DFT results

VCrRbCl6 (space group P312) by HSE06 -> calculated E_gap 2.1 eV
W3MoS2Te6 (space group Pmm2), neutral S-on-Mo antisite, 48-atom cell, from the pure elements by r2SCAN+rVV10 -> ΔE_f 4.2 eV
orthorhombic CaGeO3 perovskite, chromium atom occupying a germanium lattice site (CrGe), on 1 of 8 sublattice sites by r2SCAN+rVV10 -> total magnetic moment per cell 2 μ_B, maximum local spin moment 1.761 μ_B
VTi2O4 (100) surface (space group Fdd2), 4.7 Å thick layer by r2SCAN -> average DOS within approximately ±0.2 eV of the Fermi level 0.242 states/eV per atom, spin polarization near the Fermi level 41.46 %, maximum local spin moment 0.729 μ_B